Computed values

According to DFT (PBE), BaYAgCuO5 (space group P4mm) ((001) biaxial strain, ε = -1%) has a volume of 13.9 Å³/atom.
According to DFT (PBE), Mg3HgO4 (space group Cmmm) (remark: doubtful) has a hole mass (harmonic mean over directions) of 1.157 m_e.
According to MACE-MPA-0 (machine-learned potential), Ti3V3C4 (space group P3m1) has a lowest optical phonon at the zone centre (negative if imaginary) of -82.48 cm⁻¹.
According to optB88-vdW, ordered Ga0.125Al0.875As0.5Sb0.5 (space group Cm) ((100) biaxial strain, ε = +3%) has a theoretical band gap of 0.34 eV.
At the DFT (PBEsol) level, Mo3ReS8 (space group Pmm2) (remark: doubtful: it includes the strain energy of another functional's geometry) shows a formation energy of -0.83 eV/atom.
According to rev-vdW-DF2, Ru2TiAl3 (space group Pmmm) has a theoretical band gap of 0.00 eV.
According to DFT (PBE), In4Ga4P5As3 (space group Cm) (+0.8% uniaxial strain along [010]) has an energy relative to the unstrained cell of 0.427 meV/atom and a uniaxial stress, positive in tension of 0.740 GPa.
According to DFT (PBE), HfWMo2N4 (space group P2/m) ([010]–[100] shear strain: +1.5%) has a mean distance to the nearest neighbour of 2.197 Å, a shortest distance from W to its first shell of neighbours of 2.189 Å and a longest distance from W to its first shell of neighbours of 2.193 Å.
At the MACE-MPA-0 (machine-learned potential) level, NbVNi6 (space group C2/m) (-1% axial strain in the [001] direction) shows an energy relative to the unstrained cell of 0.624 meV/atom and a uniaxial stress, positive in tension of -1.624 GPa.
According to DFT (PBEsol), awaruite (FeNi3) (remark: without LO-TO splitting) has a highest zone-center phonon frequency of 288 cm-1.
At the DFT (PBE) level, TiMoN2 (space group P-3m1) (P-3m1-type order, 62% pairs of dissimilar atoms) shows a formation energy of -0.99 eV/atom.
At the rSCAN level, a 2D slab of tungsten(IV) selenide (WSe2) (strained +1% along both in-plane axes) shows an electron affinity of 3.90 eV.
At the GFN1-xTB (tight binding) level, NbSi3C4 (space group P3m1) shows a density of states within about 0.2 eV of the Fermi level of 0.542 states/eV per atom.
At the RPBE level, niobium monophosphide (NbP) (space group P-6m2) (remark: doubtful: it includes the strain energy of another functional's geometry) shows a formation energy of -0.97 eV/atom.
According to DFT (PBE), ZrNb2N3 (space group P-3m1) (remark: doubtful: it includes the strain energy of another functional's geometry) has a formation energy of -1.43 eV/atom.
According to MACE-MPA-0 (machine-learned potential), Ti2N2O (space group Cmc21) has a lowest optical phonon at the zone centre (negative if imaginary) of 80.09 cm⁻¹.
At the DFT (PBEsol) level, YScAlN3 (space group P3m1) (remark: doubtful: the gap is so narrow that the bands may be inverted) shows a mean electron effective mass of 0.27 m_e.
At the DFT (PBEsol) level, a 2D slab of ZrPI (strained +3% along both in-plane axes) (remark: doubtful) shows an ionization energy of 6.60 eV.
According to DFT (PBE), chalcopyrite CGSe (space group I-42d) ((001) biaxial strain, ε = +1%) has an energy relative to the unstrained cell of 1.016 meV/atom and a mean in-plane stress, positive in tension of 0.741 GPa.
According to DFT (PBE), La4Zr3O12 (space group R-3) (+1.6% biaxial strain in the (10-10) plane) has a theoretical smallest direct gap of 3.951 eV.
According to PET-OMat-S (machine-learned potential), HfZrTiN3 (space group P3m1) has a bulk modulus of 244 GPa.
According to EAM (force field), 3C-metallic silver has a bulk modulus of 104 GPa. When it is measured, the bulk modulus is 101 GPa.
At the DFT (PBE) level, rock salt titanium(III) nitride ([110]–[001] shear strain: +3.6%) shows a theoretical band gap of 0.00 eV. In experiments on unstrained TiN (rock-salt (B1), Fm-3m), the band gap is 0 eV (a metal, no gap).
According to DFT (PBEsol), L10 NiPd (space group P4/mmm) (+1.2% shear strain between [100] and [001]) has a net magnetic moment of 0.53 μB/atom.
At the PBEsol0 level, zinc blende cadmium monoxide ((001) biaxial strain, ε = -0.75%) shows a theoretical smallest direct gap of 1.571 eV. When CdO (Fm-3m) is measured, the smallest direct gap is 2.29 eV (polycrystal, optical, degenerate n-type, annealed at 1000 C, Burstein-shifted, photocurrent spectroscopy).
At the DFT-LDA level, NiCu (space group P-6m2) shows a mean Fermi velocity of 3.687 10⁵ m/s and an energy relative to the CuPt type structure of 16.92 meV/atom.
According to TPSS, Au3Sn (space group Fm-3m) has a density of states within about 0.2 eV of the Fermi level of 0.201 states/eV per atom.
According to DFT (PBEsol), Ca2Ge (space group Fm-3m) has a density of 2.815 g/cm³, a mean distance to the nearest neighbour of 3.082 Å, a lattice constant a of 7.117 Å and a mean distance from the Ca site to its 4 nearest neighbours of 3.082 Å.
At the DFT (PBEsol) level, Y4Bi2NbSbSe14 (space group C2/m) (remark: doubtful: it includes the strain energy of another functional's geometry) shows a formation energy of -0.92 eV/atom.
According to MACE-MPA-0 (machine-learned potential), zinc tin trioxide (ZnSnO3) (space group R32) has a lowest optical phonon at the zone centre (negative if imaginary) of 85.43 cm⁻¹.
According to DFT (PBEsol), ordered PtSi0.25Ge0.75 (space group Pm) (P = 6 GPa) has a volume of 15.4 Å³/atom.
At the DFT (PBE) level, In2PBi (space group R3m) shows a density of states within about 0.2 eV of the Fermi level of 0.154 states/eV per atom and a mean Fermi velocity of 3.725 10⁵ m/s.